Crystal	Case	Functional	Remark	Result
transition state of the gas-phase protolysis Cu(acac)2 + (CH3)2NNH2 → Cu(CH3N(CH3)NH)(acac) + Hacac	doublet path; Hacac: acetylacetone (enol), acac: acetylacetonate	ωB97X-D3(BJ)	-	d(H–O) of the forming bond 1.13 Å; Mayer bond order of the incipient H···O bond 0.68
the transition state of the gas-phase reaction MoCp2 + Si(OH)2(OSiH3)2 → MoH(OSi(OH)(OSiH3)2)Cp2	triplet path; second reactant: a molecular model of a geminal silanol; surface modeled: silica	ωB97X-D3(BJ)	-	d(H–O) of the breaking bond 1.60 Å; Mayer bond order (MBO) of the H–O bond being broken 0.11; d(Mo–H) of the forming bond 1.69 Å; Mayer bond order of the incipient Mo···H bond 0.69; d(Mo–O) of the forming bond 2.83 Å; Mayer bond order of the incipient Mo···O bond 0.17
the gas-phase reaction Hf(CH3O)(MeCp)2(CH3) + HOSiH2OSiH2OH → Hf(OSiH2OSiH2OH)(CH3O)(MeCp)(CH3) + MeCpH	second reactant: a molecular model of a pair of neighbouring silanols; surface modeled: silica; MeCpH: 1-methylcyclopentadiene	ωB97X-D3(BJ)	the new group bends back onto the metal, which a surface may not allow	H-O distance (new bond, first product) 0.98 Å; Mayer bond order of the new H-O bond in the first product 0.85
the reactant complex of the gas-phase protolysis Ni(acac)2 + CH3CH(CH3)OH → Ni(CH3CH(CH3)O)(acac) + Hacac	triplet; Hacac: acetylacetone (enol), acac: acetylacetonate	ωB97X-V	-	hydrogen–oxygen distance for the bond that the reaction forms 2.04 Å; Mayer bond order (MBO) of the H–O bond created during the reaction 0.03
reaction Co(acac)2 + CH$_3$OH → Co(CH$_3$O)(acac) + Hacac in the gas phase	Hacac: acetylacetone (enol), acac: acetylacetonate	ωB97X-D3(BJ)	-	distance between the newly bonded H and O atoms in the second product 1.01 Å; H–O Mayer bond order in the second product (new bond) 0.86
gas-phase reaction Mo(MeCp)(CO)(NO) + Si(OH)(CH3)(OSiH3)2 → MoH(OSi(CH3)(OSiH3)2)(MeCp)(CO)(NO)	second reactant: a molecular model of a silanol beside a methyl; surface modeled: a low-k organosilicate	ωB97X-D3(BJ)	the path may end in a higher isomer of the product	H···O distance for the cleaved bond in the product 3.49 Å; Mayer's bond order for the ruptured hydrogen-oxygen bond in the reaction product 0.00; length of the newly formed Mo–H bond in the product 1.69 Å; MBO(Mo–H) for the new bond in the product 0.76; length of the newly formed Mo–O bond in the product 2.04 Å; MBO(Mo–O) for the new bond in the product 0.71
the product complex of the gas-phase protolysis Cu(dmap)2 + HCOOH → Cu(HCOO)(dmap) + Hdmap	doublet; Hdmap: 1-dimethylamino-2-propanol, dmap: 1-dimethylamino-2-propoxide	ωB97X-D3(BJ)	-	hydrogen–oxygen distance for the bond that the reaction forms 0.99 Å; Mayer bond order (MBO) of the H–O bond created during the reaction 0.86
Ta(CH$_3$O)$_3$(OH)$_2$···H$_2$O precursor complex on the gas-phase protolysis pathway to Ta(CH$_3$O)$_2$(OH)$_3$ + CH$_3$OH	total electron spin 0	ωB97X-D3(BJ)	-	hydrogen–oxygen distance for the bond that the reaction forms 2.67 Å; Mayer bond order (MBO) of the H–O bond created during the reaction 0.00